| crystal | space group | system | method | adsorption energy of intact H₂ (r²SCAN) [eV] |
|---|---|---|---|---|
| AlZr4N3 | P63/mmc | (10-10) surface | r2SCAN meta-GGA | -0.24 |
| Mg2HfIn3 | P4/mmm | (001) surface | r2SCAN meta-GGA | -0.10 |
| NaCl-type BaO | - | (100) surface plane | r2SCAN meta-GGA | -0.09 |
| tetragonal MgZnS₂ | P4̄m2, no. 115 | (112) surface plane | r2SCAN meta-GGA | -0.15 |
| orthorhombic Zr₅Al | Cmmm, no. 65 | (010) surface plane | r2SCAN meta-GGA | -0.54 |
| rhombohedral Ca₃IrO₆ | R3̄, no. 148 | (011̄2) surface plane | r2SCAN meta-GGA | -0.22 |
| tetragonal SrMg₆Sn₂ | P4/mmm, no. 123 | (001) surface plane | r2SCAN meta-GGA | -0.07 |
| hexagonal SrGa₂ | P6/mmm, no. 191 | (101̄1) surface plane | r2SCAN meta-GGA | -0.08 |